Calculated properties

r²SCAN+rVV10 gives trigonal LiYZn₂S₄ (P3̄m1, no. 164) a formation energy of -1.48 eV/atom.

r2SCAN meta-GGA gives tetragonal RbNbO₃ (P4mm, no. 99) a bulk modulus of 62 GPa.